DFT results

- indium gallium zinc oxide (ZnInGaO₄) (R3m), Pb_In, ordered cell, defect charge +1: HSE on-site force constant of Pb (softest direction) 14.0 eV/Å², on-site force constant of Pb (intermediate direction) 26.0 eV/Å², on-site force constant of Pb (stiffest direction) 26.0 eV/Å²
- silicon carbide (SiC) (P6₃mc), magnesium on the silicon sublattice at the Si core of a basal 90° Shockley partial, 4H polytype, Burgers vector 1/3⟨1-100⟩, line along ⟨11-20⟩, glide plane (0001), core structure: glide set, with the single-period reconstruction, one defect per 12.3 Å of line: r²SCAN distance from Mg to its nearest atom (in the bulk, charge -2) 2.08 Å, Löwdin charge of Mg (in the bulk, charge -2) 1.58 e
- hydrogen-passivated (2×1) reconstruction of the silicon (001) surface, outside the reaction site, reaction InCl3(g) → InCl2* + Cl* (dissociative adsorption) at neighbouring atoms of two dimers in one row (bare Si and bare Si), lateral cell area of 2.36 nm²: ωB97M-V//r²SCAN+rVV10 (remark: not checked against measurements) reaction energy (from the separated reactants to the product) -3.60 eV
- hexagonal lanthanum(III) oxide, (Hᵢ–Al_La) defect complex, charge -1, atom: O with 1 Al at 1.79 Å and 3 La at 2.54 to 2.65 Å, 1.8 Å from the defect: r²SCAN Bader charge of O (ground state) -1.53 e, change in the Bader charge of O (from the perfect crystal) -0.17 e